CoLa2NiO5 (space group P-1, #2); PBEsol (remark: doubtful); mixing enthalpy with respect to C2/c La2Ni2O5 and C2/c La2Co2O5 0.916 meV per atom